Computed values

| formula | symmetry | functional | E_f [eV atom⁻¹] |
|---|---|---|---|
| ordered Cs0.4Rb0.6H | C2/m | r2SCAN+rVV10 | -0.26 |